{"formula": "2H-AlN", "case": "Ge_Al-Hf_Al, charge 0", "xc": "r2SCAN", "net Bader charge of one nitrogen atom located 2.0 Å from the centre of the defect [e]": -2.17, "net Bader charge of one nitrogen atom located 2.2 Å from the centre of the defect [e]": -2.20, "net Bader charge of one nitrogen atom located 2.5 Å from the centre of the defect [e]": -2.22, "net Bader charge of one nitrogen atom located 2.6 Å from the centre of the defect [e]": -2.23, "avg. Bader charge (2 Al sites, 2.8 Å from defect center) [e]": 2.41, "net Bader charge of one aluminum atom located 2.9 Å from the centre of the defect [e]": 2.41}
{"formula": "aminated monoclinic HfO2(001), with 3.8 bridging NH2 and 3.8 bridging OH per nm²", "case": "surface N atom (bonded to 2 H and 2 Hf, and to Hf of the adsorbate; level with the adsorbate-free surface's top heavy atom) beside intact adsorbed Hf(NMe2)4, coverage 0.95 per nm²", "xc": "r2SCAN on r2SCAN+rVV10 geometries", "remark": "the surface is metastable, as it has a lower form; at best metastable, as a reacted form is lower", "Bader effective charge of nitrogen in the ground state [e]": -1.47, "final-state Bader charge of N, including the core-hole charge [e]": -1.38}
{"formula": "wurtzite GaN", "sg": "P63mc", "case": "K_Ga, charge -2", "xc": "r2SCAN", "avg. Bader charge (4 N sites, 2.4 Å from defect center) [e]": -1.64, "avg. Bader charge (11 Ga sites, 3.2 Å from defect center) [e]": 1.61, "net Bader charge of one nitrogen atom located 3.2 Å from the centre of the defect [e]": -1.61}
{"formula": "clean cubic TaN(100) in a distorted geometry", "case": "surface N atom (bonded to 5 Ta, and to Ga of the adsorbate; 0.5 Å below the adsorbate-free surface's top heavy atom) beside intact adsorbed GaMe3, coverage 0.65 per nm²", "xc": "r2SCAN on r2SCAN+rVV10 geometries", "remark": "the thin slab distorts; the surface is metastable, as it has a lower form", "Bader effective charge of nitrogen in the ground state [e]": -1.79, "final-state Bader charge of N, including the core-hole charge [e]": -1.47}